Simulation summary

DFT (r2SCAN) predicts that the (010) surface plane of monoclinic KO3Cl (8.4 Å film) has a valence band maximum below the vacuum level of 6.86 eV.
DFT (PBE) predicts that the (010) surface of TaTiO4 (Cmmm) (3.4 Å film) has a maximum spin magnetic moment on a single atom of 0.791 Bohr magnetons.
DFT (PBE) gives TiHf2N3 (P-3m1) a computed bandgap of 0.00 eV.
DFT (LDA) gives a 2D sheet of CdI2-type SnSe2 (4 layers) a cleaving energy of 0.22 J/m².